Relaxed structures from a DFT study of Ga on Si's site at the C core of the basal 90° Shockley partial in SiC (P63mc)

They can include metastable forms and reference structures, such as a clean host or a free molecule. Learned potentials proposed many of the starting structures, and made any amorphous part.

The defect in the dipole's cell (C448GaSi447, charge -1), relaxed in r2SCAN:
896
Lattice="19.5304 -20.1947 -1.4829 17.7455 20.1947 1.5496 0 0 12.3107" pbc="T T T"
C 6.993 -2.975 -0.082
Si 5.326 -2.252 -0.103
C 19.102 -17.97 -0.037
Si 20.902 -17.346 -0.037
C 20.984 -15.451 -0.012
C 15.689 -15.426 -0.016
Si 17.463 -14.802 -0.01
Si 22.777 -14.827 -0.004
C 17.5 -12.909 0.012
C 22.815 -12.921 0.023
Si 15.737 -12.277 0.013
Si 21.042 -12.287 0.02
Si 26.389 -12.313 0.047
C 10.429 -10.418 0.022
C 15.738 -10.399 0.033
C 21.053 -10.391 0.04
Si 13.964 -9.781 0.033
Si 19.273 -9.76 0.041
Si 24.62 -9.747 0.05
C 8.649 -7.953 0.004
Si 10.423 -7.355 0.036
C 31.812 -5.316 0.027
Si 6.937 -4.846 -0.039
Si 28.179 -4.575 0.036
C 33.734 -2.811 -0.009
C 28.169 -2.601 0.001
Si 31.967 -2.149 -0.024
C 26.399 -10.394 0.053
C 13.945 -7.906 0.053
C 19.252 -7.864 0.061
C 24.616 -7.829 0.065
C 29.973 -7.823 0.052
Si 15.697 -7.259 0.061
Si 21.023 -7.231 0.067
Si 26.399 -7.177 0.067
C 10.417 -5.514 0.062
C 15.649 -5.378 0.087
C 20.97 -5.339 0.089
C 26.384 -5.255 0.081
Si 12.139 -4.819 0.082
Si 17.393 -4.728 0.093
Si 22.738 -4.693 0.096
C 12.088 -2.935 0.135
C 17.286 -2.836 0.12
C 22.622 -2.799 0.126
Si 15.488 -2.221 0.129
Si 20.793 -2.187 0.121
Si 26.225 -2.075 0.132
C 20.576 -0.304 0.14
Si 18.768 0.322 0.131
Si 10.316 -2.41 0.155
C 15.256 -0.334 0.156
Si 13.422 0.274 0.196
Si 24.046 0.369 0.196
C 25.841 -0.22 0.301
C 9.895 -0.567 0.459
C 8.304 -0.555 1.102
C 29.62 -0.195 1.302
C 4.427 -2.875 1.448
Si 7.89 -2.393 1.436
Si 2.709 -2.213 1.45
C 2.925 -0.317 1.411
Si 4.756 0.293 1.364
Si 31.41 0.386 1.423
C 4.937 2.186 1.43
Si 6.78 2.769 1.44
Si 18.245 -17.333 1.505
C 23.656 -15.47 1.531
C 18.328 -15.442 1.526
Si 14.833 -14.778 1.527
Si 20.111 -14.812 1.531
C 14.857 -12.896 1.548
Si 7.77 -7.346 1.535
C 7.781 -5.492 1.517
C 30.998 -2.758 1.528
Si 34.668 -2.185 1.523
Si 29.208 -2.05 1.499
C 34.878 -0.291 1.486
Si 36.682 0.333 1.498
C 31.586 2.274 1.497
Si 33.36 2.881 1.51
Si 28.166 3.02 1.525
C 6.819 4.681 1.497
C 28.179 4.867 1.54
Si 29.948 5.45 1.538
Si 10.43 10.44 1.544
C 15.799 12.31 1.53
C 21.099 12.283 1.533
Si 17.585 12.932 1.526
Si 22.873 12.889 1.533
Si 12.242 12.976 1.528
C 17.643 14.825 1.504
C 22.907 14.764 1.509
Si 14.099 15.486 1.502
Si 19.435 15.452 1.499
C 19.551 17.35 1.467
Si 17.809 17.996 1.468
C 20.152 -12.913 1.555
C 25.488 -12.943 1.578
Si 13.091 -12.273 1.55
Si 18.384 -12.283 1.555
Si 23.713 -12.295 1.568
C 13.089 -10.41 1.567
C 18.39 -10.395 1.575
C 23.726 -10.388 1.584
Si 11.314 -9.807 1.564
Si 16.614 -9.765 1.576
Si 21.943 -9.755 1.583
Si 27.292 -9.746 1.595
C 11.304 -7.95 1.575
C 16.591 -7.877 1.596
C 21.929 -7.851 1.602
C 27.296 -7.817 1.602
Si 13.055 -7.298 1.592
Si 18.353 -7.243 1.603
Si 23.707 -7.209 1.607
Si 29.08 -7.17 1.59
C 13.022 -5.426 1.62
C 18.298 -5.356 1.627
C 23.666 -5.31 1.628
C 29.092 -5.234 1.577
Si 9.547 -4.911 1.597
Si 14.753 -4.753 1.629
Si 20.055 -4.714 1.633
Si 30.924 -4.659 1.563
Si 25.446 -4.645 1.631
C 21.249 2.229 1.647
C 26.43 2.389 1.638
Si 17.7 2.836 1.642
Si 22.986 2.876 1.646
C 12.237 4.675 1.606
C 17.615 4.726 1.613
C 22.921 4.76 1.611
Si 8.626 5.292 1.565
Si 14.02 5.331 1.605
Si 19.378 5.365 1.608
Si 24.663 5.431 1.596
C 8.636 7.225 1.558
C 13.992 7.241 1.579
C 19.339 7.258 1.583
C 24.643 7.3 1.577
C 29.954 7.318 1.558
Si 12.204 7.865 1.571
Si 17.558 7.88 1.579
Si 22.869 7.895 1.579
Si 28.18 7.921 1.561
C 12.206 9.78 1.551
C 17.55 9.771 1.557
C 22.856 9.766 1.562
Si 15.776 10.408 1.551
Si 21.089 10.398 1.555
Si 26.398 10.382 1.564
C 9.559 -3.082 1.675
C 14.656 -2.86 1.664
C 19.939 -2.821 1.658
C 25.352 -2.745 1.668
Si 12.867 -2.263 1.679
Si 18.129 -2.202 1.658
Si 23.487 -2.157 1.669
C 17.921 -0.316 1.672
C 23.219 -0.279 1.721
Si 16.104 0.308 1.684
Si 21.417 0.338 1.683
C 10.511 2.091 1.655
C 15.939 2.203 1.653
Si 12.304 2.768 1.651
C 12.577 -0.377 1.766
Si 10.702 0.187 1.896
Si 26.623 0.544 1.883
Si 7.493 0.203 2.745
Si 28.832 0.548 2.805
C 5.615 -0.359 2.875
C 19.102 -17.97 3.041
Si 20.902 -17.346 3.041
Si 6.937 -4.85 3.041
C 7.006 -2.979 2.989
Si 5.33 -2.254 2.971
C 32.236 -0.263 2.976
Si 2.071 0.321 2.957
Si 34.035 0.349 3.02
C 7.684 2.106 2.97
C 2.239 2.214 2.981
C 34.205 2.239 3.046
C 29.008 2.394 3.042
Si 4.057 2.826 2.976
Si 30.767 2.943 3.043
Si 5.931 5.333 3.036
C 14.974 14.842 3.044
C 20.287 14.807 3.043
Si 22.071 15.424 3.038
Si 16.778 15.466 3.039
C 16.892 17.363 3.012
C 20.984 -15.451 3.066
C 15.689 -15.426 3.062
Si 17.463 -14.802 3.068
Si 22.777 -14.827 3.074
C 17.5 -12.909 3.09
C 22.815 -12.921 3.1
Si 15.737 -12.277 3.091
Si 21.042 -12.287 3.098
Si 26.389 -12.313 3.124
C 10.429 -10.419 3.1
C 15.737 -10.399 3.11
C 21.053 -10.391 3.118
C 26.399 -10.394 3.13
Si 13.963 -9.78 3.11
Si 19.273 -9.76 3.118
Si 24.62 -9.747 3.127
C 8.649 -7.953 3.081
C 13.944 -7.903 3.128
C 19.253 -7.865 3.138
C 24.616 -7.83 3.143
C 29.973 -7.823 3.13
Si 10.423 -7.356 3.112
Si 15.697 -7.259 3.138
Si 21.023 -7.231 3.144
Si 26.399 -7.177 3.144
C 10.414 -5.51 3.135
C 31.812 -5.316 3.104
Si 28.179 -4.575 3.114
C 33.734 -2.811 3.068
C 28.169 -2.601 3.079
Si 31.967 -2.149 3.053
Si 9.545 2.692 3.144
C 9.527 4.63 3.121
C 25.545 4.83 3.136
C 30.812 4.815 3.071
Si 11.32 5.296 3.135
Si 16.708 5.353 3.146
Si 22.03 5.382 3.146
Si 27.3 5.466 3.09
C 11.31 7.223 3.112
C 16.671 7.252 3.121
C 21.995 7.267 3.122
C 27.294 7.324 3.099
Si 9.531 7.868 3.096
Si 14.884 7.873 3.115
Si 20.219 7.884 3.119
Si 25.52 7.913 3.112
C 9.537 9.792 3.084
C 14.882 9.773 3.093
C 20.207 9.767 3.098
C 25.511 9.771 3.105
Si 13.105 10.418 3.087
Si 18.438 10.404 3.092
Si 23.739 10.388 3.097
C 13.126 12.33 3.07
C 18.457 12.299 3.069
C 23.74 12.259 3.078
Si 14.92 12.945 3.065
Si 20.235 12.919 3.067
C 15.648 -5.377 3.163
C 20.971 -5.34 3.166
C 26.384 -5.255 3.159
Si 12.14 -4.819 3.161
Si 17.393 -4.728 3.169
Si 22.738 -4.693 3.173
C 12.087 -2.934 3.21
C 17.281 -2.836 3.194
C 22.624 -2.799 3.204
Si 10.32 -2.406 3.229
Si 15.482 -2.22 3.204
Si 20.795 -2.187 3.198
Si 26.225 -2.075 3.21
C 15.256 -0.334 3.232
C 20.577 -0.304 3.218
Si 18.768 0.323 3.209
C 13.246 2.171 3.203
C 18.606 2.215 3.185
C 23.866 2.259 3.191
Si 15.018 2.817 3.186
Si 20.356 2.851 3.181
Si 25.569 2.97 3.175
C 14.935 4.711 3.15
C 20.276 4.737 3.152
Si 13.424 0.276 3.279
Si 24.046 0.369 3.274
C 25.841 -0.22 3.379
C 9.896 -0.57 3.534
C 8.306 -0.559 4.179
C 29.62 -0.195 4.38
Si 4.758 0.292 4.441
C 4.427 -2.875 4.52
Si 7.889 -2.396 4.516
Si 2.709 -2.214 4.524
C 2.926 -0.317 4.487
Si 31.41 0.386 4.501
C 4.937 2.185 4.506
Si 6.78 2.766 4.518
C 19.547 17.349 4.545
Si 17.807 17.996 4.545
C 18.003 19.892 4.519
Si 18.245 -17.333 4.582
C 23.657 -15.47 4.609
C 18.328 -15.442 4.603
Si 14.833 -14.778 4.604
Si 20.111 -14.812 4.609
C 14.858 -12.896 4.626
C 20.152 -12.913 4.632
Si 13.092 -12.273 4.627
Si 18.384 -12.283 4.633
Si 23.713 -12.295 4.645
C 13.089 -10.41 4.644
Si 11.314 -9.809 4.641
C 11.305 -7.952 4.65
Si 7.769 -7.349 4.614
C 7.78 -5.496 4.595
Si 30.924 -4.659 4.64
C 30.998 -2.758 4.606
Si 34.668 -2.185 4.601
Si 29.208 -2.05 4.577
C 34.877 -0.291 4.564
Si 36.682 0.333 4.576
C 31.586 2.274 4.574
Si 33.36 2.881 4.587
Si 28.166 3.02 4.602
C 6.82 4.678 4.573
C 28.178 4.867 4.618
Si 8.627 5.289 4.641
Si 29.948 5.45 4.615
C 8.636 7.223 4.634
C 29.954 7.317 4.636
Si 12.204 7.865 4.648
Si 28.179 7.92 4.639
C 12.206 9.78 4.629
C 17.55 9.771 4.635
C 22.856 9.766 4.639
Si 10.43 10.44 4.622
Si 15.776 10.408 4.629
Si 21.089 10.397 4.633
Si 26.398 10.381 4.642
C 15.799 12.31 4.607
C 21.099 12.283 4.61
Si 17.584 12.932 4.604
Si 22.873 12.889 4.611
Si 12.242 12.976 4.606
C 17.642 14.824 4.582
C 22.908 14.764 4.586
Si 14.099 15.486 4.579
Si 19.434 15.452 4.576
C 25.489 -12.943 4.655
C 18.39 -10.395 4.653
C 23.726 -10.388 4.662
Si 16.614 -9.765 4.653
Si 21.943 -9.755 4.661
Si 27.292 -9.746 4.673
C 16.591 -7.877 4.673
C 21.929 -7.851 4.68
C 27.296 -7.817 4.68
Si 13.055 -7.298 4.669
Si 18.353 -7.243 4.68
Si 23.707 -7.209 4.685
Si 29.08 -7.169 4.668
C 13.022 -5.427 4.695
C 18.299 -5.356 4.703
C 23.667 -5.31 4.706
C 29.092 -5.234 4.654
Si 9.546 -4.917 4.676
Si 14.752 -4.753 4.707
Si 20.055 -4.714 4.709
Si 25.446 -4.645 4.709
C 9.558 -3.088 4.725
C 14.656 -2.86 4.739
C 19.939 -2.821 4.733
C 25.352 -2.746 4.746
Si 18.129 -2.202 4.733
Si 23.487 -2.157 4.747
C 17.921 -0.316 4.749
C 10.51 2.088 4.73
C 15.938 2.203 4.73
C 21.249 2.229 4.725
C 26.43 2.389 4.716
Si 12.302 2.767 4.729
Si 17.699 2.836 4.72
Si 22.986 2.876 4.724
C 12.237 4.674 4.684
C 17.615 4.726 4.69
C 22.921 4.76 4.688
Si 14.019 5.33 4.683
Si 19.378 5.365 4.686
Si 24.663 5.431 4.673
C 13.992 7.241 4.657
C 19.339 7.258 4.661
C 24.643 7.299 4.654
Si 17.558 7.879 4.657
Si 22.869 7.895 4.656
Si 12.866 -2.264 4.763
C 12.576 -0.378 4.845
C 23.219 -0.279 4.799
Si 16.103 0.308 4.763
Si 21.417 0.338 4.761
Si 10.7 0.183 4.98
Si 26.623 0.544 4.961
Si 7.493 0.202 5.827
Si 28.832 0.548 5.883
Si 5.326 -2.254 6.045
C 5.614 -0.359 5.951
Si 2.072 0.32 6.034
C 7.685 2.106 6.047
C 19.103 -17.97 6.119
Si 20.902 -17.346 6.119
C 20.984 -15.451 6.144
C 15.689 -15.426 6.139
Si 17.463 -14.802 6.145
Si 6.935 -4.852 6.121
C 6.993 -2.98 6.058
C 33.734 -2.811 6.146
Si 31.967 -2.149 6.131
C 32.236 -0.263 6.054
Si 34.035 0.349 6.098
C 2.24 2.213 6.058
C 34.205 2.239 6.124
C 29.008 2.394 6.119
Si 4.057 2.825 6.054
Si 30.767 2.943 6.121
C 30.812 4.815 6.149
Si 5.931 5.333 6.113
C 13.126 12.33 6.147
C 18.457 12.299 6.147
Si 14.92 12.945 6.143
Si 20.235 12.919 6.145
C 14.975 14.842 6.122
C 20.287 14.807 6.12
Si 22.07 15.423 6.116
Si 16.778 15.465 6.117
C 16.892 17.363 6.091
Si 22.777 -14.827 6.151
C 17.5 -12.909 6.168
C 22.815 -12.921 6.178
Si 15.737 -12.277 6.169
Si 21.043 -12.287 6.176
Si 26.39 -12.314 6.202
C 10.429 -10.419 6.178
C 15.738 -10.399 6.188
C 21.053 -10.391 6.195
C 26.399 -10.394 6.208
Si 13.963 -9.781 6.187
Si 19.273 -9.76 6.196
Si 24.62 -9.747 6.205
C 8.648 -7.956 6.158
C 13.944 -7.906 6.204
C 19.252 -7.864 6.216
C 24.616 -7.83 6.221
C 29.973 -7.823 6.207
Si 10.423 -7.361 6.188
Si 15.697 -7.259 6.215
Si 21.023 -7.231 6.222
Si 26.399 -7.177 6.222
C 10.416 -5.523 6.207
C 15.649 -5.378 6.239
C 20.97 -5.339 6.244
C 26.384 -5.255 6.237
C 31.812 -5.316 6.182
Si 12.137 -4.822 6.241
Si 17.393 -4.728 6.245
Si 28.179 -4.575 6.192
C 28.169 -2.601 6.156
Si 9.547 2.694 6.222
C 9.527 4.632 6.197
C 14.935 4.71 6.228
C 20.275 4.737 6.229
C 25.545 4.83 6.213
Si 11.32 5.297 6.213
Si 16.708 5.352 6.224
Si 22.03 5.381 6.223
Si 27.3 5.466 6.168
C 11.311 7.223 6.189
C 16.671 7.252 6.199
C 21.995 7.266 6.199
C 27.295 7.324 6.177
Si 9.531 7.867 6.174
Si 14.884 7.873 6.193
Si 20.219 7.883 6.196
Si 25.519 7.912 6.189
C 9.537 9.791 6.161
C 14.882 9.773 6.171
C 20.207 9.767 6.175
C 25.511 9.771 6.182
Si 13.105 10.417 6.165
Si 18.438 10.404 6.169
Si 23.738 10.387 6.175
C 23.739 12.258 6.155
Si 22.738 -4.693 6.251
C 12.086 -2.938 6.287
C 17.287 -2.836 6.267
C 22.622 -2.799 6.281
Si 10.312 -2.417 6.3
Si 15.488 -2.22 6.277
Si 20.793 -2.187 6.276
Si 26.225 -2.075 6.288
C 15.254 -0.333 6.309
C 20.576 -0.304 6.295
Si 18.768 0.322 6.286
C 13.245 2.171 6.28
C 18.605 2.215 6.263
C 23.867 2.26 6.269
Si 15.016 2.815 6.264
Si 20.355 2.85 6.259
Si 25.569 2.97 6.253
Si 13.417 0.274 6.363
Si 24.046 0.369 6.352
C 25.841 -0.22 6.457
C 9.892 -0.573 6.613
C 8.301 -0.565 7.256
C 29.62 -0.195 7.457
Si 4.758 0.291 7.518
C 4.434 -2.876 7.601
Si 7.892 -2.406 7.583
Si 2.713 -2.214 7.604
C 2.926 -0.318 7.564
C 34.878 -0.291 7.642
Si 31.41 0.386 7.579
C 4.938 2.185 7.584
Si 6.781 2.767 7.595
C 6.82 4.679 7.65
C 19.551 17.349 7.623
Si 17.81 17.995 7.623
C 18.003 19.892 7.596
Si 18.245 -17.333 7.66
C 23.657 -15.47 7.686
C 18.328 -15.442 7.681
Si 14.833 -14.777 7.682
Si 20.111 -14.812 7.686
C 14.857 -12.896 7.704
C 20.152 -12.913 7.71
C 25.489 -12.943 7.733
Si 13.091 -12.272 7.705
Si 18.384 -12.283 7.711
Si 23.713 -12.295 7.723
C 13.089 -10.409 7.722
C 18.389 -10.395 7.73
C 23.726 -10.388 7.739
Si 11.313 -9.806 7.721
Si 16.613 -9.765 7.731
Si 21.943 -9.755 7.739
C 11.303 -7.949 7.731
Si 7.765 -7.353 7.692
Si 13.055 -7.3 7.745
Si 29.08 -7.17 7.745
C 7.773 -5.508 7.673
C 29.092 -5.234 7.732
Si 9.539 -4.922 7.743
Si 30.924 -4.659 7.718
C 9.518 -3.129 7.729
C 30.997 -2.758 7.684
Si 34.668 -2.185 7.678
Si 29.208 -2.05 7.655
Si 36.683 0.333 7.653
C 31.586 2.274 7.652
Si 33.36 2.881 7.665
Si 28.166 3.02 7.68
C 28.179 4.867 7.695
Si 8.628 5.288 7.719
Si 29.948 5.45 7.693
C 8.636 7.223 7.712
C 13.992 7.242 7.735
C 19.339 7.257 7.739
C 24.643 7.299 7.732
C 29.954 7.318 7.713
Si 12.204 7.865 7.726
Si 17.558 7.879 7.734
Si 22.869 7.894 7.734
Si 28.18 7.921 7.717
C 12.206 9.78 7.706
C 17.55 9.771 7.712
C 22.856 9.764 7.716
Si 10.43 10.44 7.7
Si 15.776 10.408 7.706
Si 21.089 10.397 7.711
Si 26.397 10.379 7.719
C 15.799 12.31 7.685
C 21.098 12.282 7.688
Si 17.585 12.932 7.682
Si 22.872 12.887 7.689
Si 12.242 12.976 7.684
C 17.643 14.825 7.659
C 22.906 14.762 7.663
Si 14.099 15.486 7.657
Si 19.435 15.452 7.654
Si 27.292 -9.746 7.75
C 16.59 -7.877 7.751
C 21.929 -7.851 7.758
C 27.296 -7.817 7.757
Si 18.352 -7.243 7.758
Si 23.707 -7.209 7.763
C 13.025 -5.437 7.769
C 18.297 -5.356 7.781
C 23.666 -5.31 7.783
Si 14.752 -4.751 7.782
Si 20.054 -4.714 7.787
Si 25.445 -4.645 7.787
C 14.671 -2.86 7.805
C 19.937 -2.821 7.812
C 25.352 -2.745 7.824
Si 12.875 -2.271 7.845
Si 18.126 -2.203 7.812
Si 23.487 -2.157 7.825
C 17.92 -0.317 7.826
Si 16.101 0.306 7.84
Si 21.417 0.338 7.838
C 10.51 2.097 7.801
C 15.937 2.201 7.808
C 21.249 2.229 7.803
C 26.43 2.389 7.794
Si 12.299 2.768 7.804
Si 17.698 2.835 7.797
Si 22.986 2.876 7.801
C 12.238 4.676 7.761
C 17.614 4.726 7.768
C 22.921 4.76 7.766
Si 14.02 5.331 7.761
Si 19.378 5.364 7.763
Si 24.663 5.431 7.751
C 12.566 -0.379 7.926
C 23.219 -0.279 7.877
Si 26.623 0.544 8.039
Si 10.672 0.185 8.073
Si 7.492 0.205 8.905
C 5.612 -0.359 9.028
Si 28.832 0.548 8.961
C 7.016 -2.978 9.148
Si 5.34 -2.255 9.128
C 32.236 -0.263 9.131
Si 2.072 0.32 9.112
C 7.686 2.11 9.124
C 2.24 2.213 9.136
Si 4.058 2.825 9.131
C 19.103 -17.97 9.196
Si 20.902 -17.346 9.196
C 20.984 -15.451 9.221
C 15.689 -15.426 9.217
Si 17.463 -14.802 9.223
Si 22.778 -14.827 9.229
C 17.5 -12.909 9.245
Si 15.737 -12.276 9.246
C 8.649 -7.954 9.237
Si 6.942 -4.85 9.198
C 33.734 -2.811 9.224
C 28.169 -2.601 9.234
Si 31.967 -2.149 9.209
Si 34.035 0.349 9.176
C 34.205 2.239 9.202
C 29.008 2.394 9.197
Si 30.767 2.943 9.199
C 30.812 4.815 9.226
Si 5.932 5.333 9.19
Si 27.3 5.466 9.245
C 9.537 9.792 9.239
C 14.882 9.774 9.249
Si 13.105 10.418 9.242
Si 18.438 10.404 9.247
C 13.126 12.33 9.225
C 18.457 12.299 9.224
C 23.736 12.254 9.233
Si 14.92 12.945 9.22
Si 20.235 12.919 9.223
C 14.975 14.842 9.199
C 20.288 14.807 9.198
Si 22.072 15.423 9.195
Si 16.778 15.466 9.194
C 16.893 17.363 9.168
C 22.815 -12.921 9.255
Si 21.043 -12.287 9.253
Si 26.39 -12.313 9.28
C 10.429 -10.419 9.256
C 15.737 -10.399 9.266
C 21.053 -10.391 9.273
C 26.399 -10.394 9.286
Si 13.963 -9.779 9.265
Si 19.273 -9.76 9.274
Si 24.62 -9.747 9.283
C 13.943 -7.905 9.284
C 19.252 -7.864 9.294
C 24.616 -7.83 9.298
C 29.973 -7.823 9.285
Si 10.421 -7.345 9.269
Si 15.695 -7.258 9.293
Si 21.022 -7.231 9.3
Si 26.399 -7.177 9.3
C 10.415 -5.502 9.292
C 15.646 -5.376 9.318
C 20.97 -5.339 9.322
C 26.384 -5.255 9.314
C 31.812 -5.316 9.26
Si 12.152 -4.817 9.317
Si 17.391 -4.728 9.324
Si 22.738 -4.693 9.329
Si 28.179 -4.575 9.269
C 17.282 -2.836 9.349
C 18.605 2.214 9.34
C 23.866 2.26 9.346
Si 9.55 2.69 9.3
Si 15.014 2.816 9.341
Si 20.355 2.85 9.336
Si 25.569 2.97 9.331
C 9.528 4.632 9.277
C 14.936 4.711 9.306
C 20.275 4.737 9.307
C 25.545 4.83 9.291
Si 11.321 5.298 9.29
Si 16.708 5.352 9.301
Si 22.03 5.381 9.301
C 11.311 7.224 9.267
C 16.671 7.252 9.276
C 21.995 7.266 9.277
C 27.295 7.324 9.254
Si 9.531 7.867 9.251
Si 14.885 7.874 9.27
Si 20.219 7.883 9.274
Si 25.52 7.913 9.267
C 20.207 9.767 9.253
C 25.511 9.771 9.26
Si 23.737 10.385 9.253
C 12.188 -2.975 9.365
C 22.622 -2.799 9.359
Ga 10.338 -2.367 9.358
Si 15.479 -2.224 9.359
Si 20.793 -2.188 9.354
Si 26.225 -2.075 9.365
C 15.253 -0.336 9.387
C 20.576 -0.304 9.373
Si 13.417 0.273 9.433
Si 18.767 0.321 9.364
Si 24.046 0.369 9.429
C 13.242 2.173 9.358
C 25.841 -0.22 9.534
C 9.838 -0.451 9.706
C 8.288 -0.533 10.35
C 29.62 -0.195 10.535
C 2.926 -0.317 10.642
Si 4.759 0.291 10.596
Si 18.245 -17.333 10.737
C 4.433 -2.875 10.677
Si 7.905 -2.387 10.681
Si 2.713 -2.214 10.68
Si 29.208 -2.05 10.732
C 34.878 -0.291 10.719
Si 36.683 0.333 10.731
Si 31.41 0.386 10.656
C 4.938 2.185 10.662
C 31.586 2.274 10.73
Si 6.782 2.768 10.672
Si 33.36 2.881 10.743
C 6.82 4.68 10.728
C 17.643 14.825 10.737
C 22.909 14.764 10.742
Si 14.099 15.486 10.735
Si 19.436 15.452 10.732
C 19.551 17.349 10.7
Si 17.81 17.995 10.701
C 18.004 19.892 10.674
C 23.657 -15.47 10.764
C 18.328 -15.442 10.759
Si 14.833 -14.777 10.76
Si 20.111 -14.812 10.764
C 14.857 -12.896 10.781
C 20.152 -12.913 10.788
C 25.489 -12.943 10.811
Si 13.091 -12.272 10.783
Si 18.384 -12.283 10.788
Si 23.713 -12.295 10.8
C 13.089 -10.408 10.8
C 18.389 -10.395 10.808
C 23.726 -10.388 10.817
Si 11.313 -9.805 10.797
Si 16.614 -9.765 10.809
Si 21.943 -9.755 10.816
Si 27.291 -9.746 10.828
C 11.303 -7.948 10.808
C 16.59 -7.877 10.829
C 21.929 -7.851 10.835
C 27.296 -7.817 10.835
Si 7.769 -7.346 10.768
Si 13.055 -7.3 10.827
Si 18.352 -7.243 10.836
Si 23.707 -7.209 10.84
Si 29.08 -7.17 10.823
C 7.78 -5.498 10.751
C 29.092 -5.234 10.81
Si 9.545 -4.896 10.837
Si 30.924 -4.659 10.796
C 30.998 -2.758 10.761
Si 34.668 -2.185 10.756
Si 28.166 3.02 10.758
C 12.241 4.682 10.84
C 17.614 4.726 10.845
C 22.921 4.76 10.844
C 28.178 4.867 10.773
Si 8.628 5.289 10.796
Si 14.022 5.334 10.838
Si 19.378 5.364 10.841
Si 24.663 5.431 10.829
Si 29.948 5.45 10.771
C 8.636 7.224 10.789
C 13.993 7.243 10.813
C 19.339 7.257 10.817
C 24.643 7.299 10.81
C 29.954 7.318 10.791
Si 12.204 7.866 10.804
Si 17.558 7.88 10.812
Si 22.869 7.894 10.812
Si 28.18 7.921 10.795
C 12.207 9.781 10.784
C 17.55 9.771 10.79
C 22.856 9.764 10.795
Si 10.43 10.44 10.777
Si 15.776 10.408 10.784
Si 21.089 10.397 10.789
Si 26.399 10.382 10.798
C 15.799 12.31 10.763
C 21.099 12.283 10.766
Si 17.585 12.932 10.76
Si 22.873 12.889 10.767
Si 12.242 12.976 10.761
C 13.025 -5.437 10.857
C 18.297 -5.356 10.859
C 23.666 -5.31 10.861
Si 14.752 -4.752 10.865
Si 20.054 -4.714 10.865
Si 25.445 -4.645 10.864
C 14.67 -2.86 10.907
C 19.937 -2.821 10.89
C 25.352 -2.745 10.902
Si 12.873 -2.274 10.906
Si 18.126 -2.203 10.89
Si 23.487 -2.157 10.902
C 17.92 -0.317 10.904
Si 16.102 0.306 10.916
Si 21.417 0.338 10.916
C 10.52 2.116 10.901
C 15.937 2.201 10.885
C 21.249 2.229 10.88
C 26.43 2.389 10.871
Si 12.305 2.777 10.887
Si 17.698 2.835 10.874
Si 22.986 2.876 10.879
C 9.526 -3.098 10.972
C 12.573 -0.38 10.997
C 23.219 -0.279 10.954
Si 10.7 0.207 11.134
Si 26.623 0.544 11.116
Si 7.485 0.209 11.978
Si 28.832 0.548 12.038
C 5.609 -0.356 12.111
C 32.236 -0.263 12.209
Si 2.072 0.321 12.19
C 7.684 2.113 12.206
C 2.24 2.213 12.213
Si 4.058 2.825 12.209
C 16.893 17.363 12.245
Si 34.035 0.349 12.253
C 34.205 2.239 12.279
C 29.008 2.394 12.275
Si 30.767 2.943 12.276
C 30.812 4.815 12.304
Si 5.932 5.333 12.268
Si 27.3 5.466 12.323
C 11.311 7.225 12.345
C 27.295 7.324 12.332
Si 9.531 7.867 12.329
Si 14.885 7.874 12.348
Si 25.52 7.913 12.345
C 9.537 9.792 12.317
C 14.882 9.774 12.327
C 20.207 9.767 12.331
C 25.511 9.771 12.338
Si 13.105 10.418 12.32
Si 18.438 10.404 12.325
Si 23.738 10.387 12.331
C 13.126 12.33 12.303
C 18.457 12.3 12.302
C 23.739 12.257 12.311
Si 14.92 12.945 12.298
Si 20.235 12.919 12.3
C 14.975 14.842 12.277
C 20.288 14.808 12.276
Si 22.072 15.424 12.272
Si 16.778 15.466 12.272
C 13.247 2.172 12.436
C 18.605 2.215 12.418
C 23.866 2.26 12.424
Si 9.546 2.702 12.38
Si 15.018 2.816 12.419
Si 20.355 2.85 12.414
Si 25.569 2.97 12.408
C 9.526 4.638 12.357
C 14.936 4.711 12.383
C 20.275 4.737 12.385
C 25.545 4.83 12.369
Si 11.32 5.299 12.368
Si 16.709 5.353 12.379
Si 22.03 5.381 12.379
C 16.671 7.252 12.354
C 21.995 7.266 12.355
Si 20.219 7.883 12.352
C 18.004 19.892 13.752
